Calculated properties

* Ni$_3$(AsO$_4$)$_2$ (space group #64): r²SCAN+U linear pressure coefficient of E$_g$ 22.2 meV/GPa, calculated band gap volume deformation potential -3.35 eV, calculated direct-gap volume deformation potential a$_V$ -2.84 eV, volume scaling exponent of the magnetic moment 0.01, bulk modulus −V(∂P/∂V) 151 GPa
* LiZn2GaSe4 (space group I-42m): r²SCAN linear pressure coefficient of E$_g$ 83.6 meV/GPa, calculated band gap volume deformation potential -4.38 eV, calculated direct-gap volume deformation potential a$_V$ -4.38 eV, bulk modulus −V(∂P/∂V) 52.4 GPa